compound; case; functional; remark; result
reaction of Si(NHSiH3)(NH2)2-NHSiH3 (cluster model of silicon nitride) with HO2⁻ in water that cleaves the Si-N bond of the cluster while leaving the O-O bond of HO2⁻ intact; 3 further explicit waters, etchant at 1 mol/L, associative path; PBE0-D3(BJ)/SMD//B3LYP-D4; "this method missed its lab check; in ωB97M-V/SMD it lies below a neighboring minimum, so is no barrier from that side"; Gibbs energy of activation Δ‡G for TS1 measured from the isolated reactants (formation of the Si-O bond, 25 °C) 39.6 kJ/mol
gaseous MoH2Cl2; -; PW6B95-D3(BJ)//ωB97X-D3(BJ); the singlet is spin-contaminated, so the true gap may be twice this; singlet–triplet gap (E_S − E_T) 32.8 kJ/mol
Si0.5Ge0.5(100)-2×1 with one H saturating the dangling bond of each dimer atom; "etch step (*Ge)(*Si)GeH2 + H(g) → (*Ge)GeH3 + *Si• (H• breaking the Ge-Si back bond, from the Ge side; once the site has reacted with 1 H2), at a site with one Ge that starts bonded to H at 1.53, H at 1.54, Si at 2.39 and Ge at 2.43 Å, whose 2.39 Å bond breaks, 1.22 nm² cell"; r2SCAN+rVV10; "this method missed its lab check on barriers; for an etchant aimed at that atom, though a free one may go elsewhere; no saddle was found; one random arrangement of the alloy; semilocal DFT tends to lower or remove radicals' barriers"; forward barrier from the starting geometry of the path 0.00 eV
reaction SiCH3* + H* → CH4* + Si* on Mo/Si-terminated tetragonal MoSi2(110); -; r2SCAN+rVV10//rev-vdW-DF2; the same calculation in rev-vdW-DF2 missed its lab check; activation barrier with respect to the separately adsorbed reactants 2.49 eV